| compound | case | theory | remark | work function of the uncoated surface [eV] |
|---|---|---|---|---|
| bare Cu(100) | ordered monolayer of the thiol C2H6S (R-SH → RS* + ½ H2, R = ethyl), 3.94 molecules per nm², 1 per cell | BEEF-vdW on rev-vdW-DF2 geometries | not checked against measurements | 4.73 |